Calculated properties

According to r²SCAN+D3(BJ), C$_2$N$_2$O$_6$S$_2$ [C2/c] (at 3 gigapascals) has a longest distance from C to its first shell of neighbours of 1.295 Å and a change in volume of -12.08 %.